Calculated properties

Q: What does r2SCAN meta-GGA give for PdIn4Ga (I41/amd)?
A: The states at the Fermi level per eV per atom of its element (Pd 4d) is 0.16, the states at the Fermi level per eV per atom of its element (In 5s) is 0.11, the states at the Fermi level per eV per atom of its element (In 5p) is 0.26, the states at the Fermi level per eV per atom of its element (Ga 4s) is 0.047 and the states at the Fermi level per eV per atom of its element (Ga 4p) is 0.28.